Calculated properties

## Cr1 O4 Sn1 (I-4m2, no. 119)
PBEsol+DMFT results
maximum long-time d-shell magnetic moment in the paramagnetic phase: 1.957 Bohr magnetons
maximum equal-time d-shell moment: 2.365 Bohr magnetons

## Al3 Co3 Ti1 W1 (P-4m2, no. 115), V_Ti^×, 32-atom cell
PBEsol+DMFT results
maximum long-time d-shell magnetic moment in the paramagnetic phase: 0.454 Bohr magnetons
maximum equal-time d-shell moment: 1.668 Bohr magnetons